DFT results

a 3-atom In cluster on bare WC(0001), ending in W, lowest flat-lying form by r2SCAN+rVV10 → shortest In-In distance within the cluster 3.04 Å, shortest distance to a surface W atom 2.81 Å, net Bader charge on the cluster 0.19 e, net Hirshfeld spin moment on the cluster 0.0 μB, adhesion energy against the free cluster frozen in this shape (positive if bound) 7.19 eV
5-atom indium cluster supported on bare β-Si$_3$N$_4$(0001), lowest heaped or upright form by r2SCAN+rVV10 (remark: the heaped form may be barely stable, or a saddle; the surface is metastable, as it has a lower form) → shortest In-In distance within the cluster 2.80 Å, shortest distance to a surface N atom 2.19 Å, net Bader charge on the cluster 2.40 e, net Hirshfeld spin moment on the cluster 0.5 μB, adhesion energy against the free cluster frozen in this shape (positive if bound) 10.21 eV